Simulation summary

orthorhombic Rb2TlCo2F7 (Imm2) | r²SCAN+U | mean Bader charge on rubidium atoms 0.90 e | mean Bader charge on thallium atoms 0.89 e | mean Bader charge on cobalt atoms 1.54 e | mean Bader charge on fluorine atoms -0.82 e
orthorhombic LuTa3O9 (Pnma) | r2SCAN meta-GGA | mean Bader charge on lutetium atoms 2.29 e | mean Bader charge on tantalum atoms 3.05 e | mean Bader charge on oxygen atoms -1.27 e
tetragonal CeCdAsO (P4/nmm) | r2SCAN meta-GGA | mean Bader charge on cerium atoms 2.01 e | mean Bader charge on cadmium atoms 0.42 e | mean Bader charge on arsenic atoms -1.09 e | mean Bader charge on oxygen atoms -1.34 e
rhombohedral ScZn17Al (R3m) | r2SCAN meta-GGA | mean Bader charge on scandium atoms 1.51 e | mean Bader charge on zinc atoms -0.12 e | mean Bader charge on aluminum atoms 0.58 e
hexagonal ScPd2Ga (P63/mmc) | r2SCAN meta-GGA | mean Bader charge on scandium atoms 1.67 e | mean Bader charge on palladium atoms -0.99 e | mean Bader charge on gallium atoms 0.31 e
monoclinic KTh2V3O12 (C2/c) | r2SCAN meta-GGA | mean Bader charge on potassium atoms 0.90 e | mean Bader charge on thorium atoms 2.89 e | mean Bader charge on vanadium atoms 2.25 e | mean Bader charge on oxygen atoms -1.12 e
Cu2MgSiS4 (Pmn21) | r2SCAN meta-GGA | mean Bader charge on copper atoms 0.53 e | mean Bader charge on magnesium atoms 1.68 e | mean Bader charge on silicon atoms 2.65 e | mean Bader charge on sulfur atoms -1.35 e
orthorhombic ZrCoAs (Pnma) | r2SCAN meta-GGA | mean Bader charge on zirconium atoms 1.52 e | mean Bader charge on cobalt atoms -0.30 e | mean Bader charge on arsenic atoms -1.22 e